## pristine β-Si3N4(0001), surface Si atom (bonded to 3 N, and to Ru of the adsorbate; 0.2 Å below the adsorbate-free surface's top heavy atom) beside intact adsorbed RuCp2, 0.67 nm⁻² coverage
r²SCAN ΔSCF on r²SCAN+rVV10 geometries results
remark: its lab check passed, but had no case like this; the surface is metastable, as it has a lower form; partly dissociated, with a bond stretched by over 18%
Si 2p3/2 core-level binding energy (CLBE, from the surface's pre-adsorption vacuum level, aligned to one measured peak): 106.37 eV
silicon 2p3/2 core-electron binding energy shift (ΔCEBE) from the same level in the substrate: -0.44 eV
initial-state term of ΔE_B(Si 2p3/2) relative to the substrate line: -0.03 eV
final-state contribution to the Si 2p3/2 core-level shift relative to the substrate peak: -0.41 eV

## dimerized Si(100) (2×1) fully covered by NH2/H pairs, one per dimer, with the NH2 groups in line along one side of the row, surface Si atom (bonded to N and 2 Si, and to F of the adsorbate; 1.6 Å below the adsorbate-free surface's top heavy atom) beside reacted XeF2 (split into Xe (with no bond to the surface) and 2 × F (on Si)), 0.85 nm⁻² coverage
HSE06 ΔSCF on r²SCAN+rVV10 geometries results
remark: its lab check passed, but had no case like this; other products may be lower
Si 2p3/2 core-level binding energy (CLBE, from the surface's pre-adsorption vacuum level, aligned to one measured peak): 104.96 eV
silicon 2p3/2 core-electron binding energy shift (ΔCEBE) from the same level in the substrate: 1.61 eV